Simulation summary

crystal; system; theory; remark; result
Mo(110)/a-Al2O3/Mo(110) (+6.2 O/nm²); "interstitial C (in the electrode's outer plane; nearest its centre are C at 0.0 Å, Mo at 2.0 Å and Mo at 2.0 Å) in a stack"; PBEsol on r2SCAN geometries; "atoms' shifts narrowly missed their lab check; one small model of the interface; the stack has a lower, rebuilt form; includes a wider rearrangement of the stack"; "defect-induced initial-state Al 2p CLS of a single atom at 3.4 Å from the centre of the defect -0.26 eV; defect-induced Mo 3d core-level binding energy shift (initial-state approximation, mean of 2 atoms at 3.5 Å from the defect centre) -0.01 eV; defect-induced Mo 3d core-level binding energy shift (initial-state approximation, single atom at 3.6 Å from the defect centre, lower-valued of 2 groups there) -0.09 eV; initial-state Mo 3d BE shift due to the defect for the atom with the higher of 2 distinct values 3.6 Å from its center 0.03 eV; defect-induced initial-state O 1s CLS of a single atom at 3.6 Å from the centre of the defect -0.92 eV; defect-induced initial-state Al 2p CLS of a single atom at 3.8 Å from the centre of the defect -0.48 eV"
W(110)/a-Al2O3/W(110) (+6.2 O/nm²); "F on O's site (1.8 Å into the amorphous Al2O3 from the electrode's outer plane; nearest its centre are F at 0.0 Å, Al at 1.8 Å and W at 2.1 Å) in a stack"; PBEsol on r2SCAN geometries; "atoms' shifts narrowly missed their lab check; one small model of the interface; the stack has a lower, rebuilt form; includes a wider rearrangement of the stack; atoms move off their sites"; "defect-induced initial-state Al 2p CLS of a single atom at 1.8 Å from the centre of the defect -0.01 eV; defect-induced initial-state W 4f CLS of a single atom at 2.1 Å from the centre of the defect -0.22 eV; defect-induced O 1s core-level binding energy shift (initial-state approximation, single atom at 2.4 Å from the defect centre, lower-valued of 2 groups there) -0.51 eV; initial-state O 1s BE shift due to the defect for the atom with the higher of 2 distinct values 2.4 Å from its center -0.30 eV; defect-induced initial-state Al 2p CLS of a single atom at 2.5 Å from the centre of the defect 0.12 eV; defect-induced initial-state O 1s CLS of a single atom at 2.6 Å from the centre of the defect 0.00 eV"
amorphous ZrO2 on amorphous Al2O3; "O vacancy (charge 0; 2.0 Å into the amorphous Al2O3 from the interface; nearest its centre are Al at 1.6 Å, Al at 1.8 Å and Al at 2.2 Å) in a stack"; PBEsol on HSE06 geometries; "atoms' shifts narrowly missed their lab check; one small model of the interface"; "defect-induced initial-state Al 2p CLS of a single atom at 1.6 Å from the centre of the defect -0.30 eV; defect-induced initial-state Al 2p CLS of a single atom at 1.8 Å from the centre of the defect -0.24 eV; defect-induced initial-state Al 2p CLS of a single atom at 2.2 Å from the centre of the defect 0.06 eV; defect-induced initial-state O 1s CLS of a single atom at 2.3 Å from the centre of the defect 0.23 eV; defect-induced initial-state O 1s CLS of a single atom at 2.4 Å from the centre of the defect 0.53 eV; defect-induced initial-state Zr 3d CLS of a single atom at 2.4 Å from the centre of the defect -0.14 eV"
a-HfO2/a-Al2O3 stack; "O vacancy (charge 0; 5.1 Å into the amorphous Al2O3 from the interface; nearest its centre are Al at 1.5 Å, Al at 1.8 Å and Al at 2.0 Å) in a stack"; PBEsol on HSE06 geometries; "atoms' shifts narrowly missed their lab check; one small model of the interface"; "defect-induced initial-state Al 2p CLS of a single atom at 1.5 Å from the centre of the defect -0.21 eV; defect-induced initial-state Al 2p CLS of a single atom at 1.8 Å from the centre of the defect -0.04 eV; defect-induced initial-state Al 2p CLS of a single atom at 2.0 Å from the centre of the defect 0.29 eV; defect-induced initial-state O 1s CLS of a single atom at 2.4 Å from the centre of the defect 0.32 eV; defect-induced O 1s core-level binding energy shift (initial-state approximation, mean of 2 atoms at 2.5 Å from the defect centre) 0.12 eV; defect-induced initial-state O 1s CLS of a single atom at 2.6 Å from the centre of the defect 0.37 eV"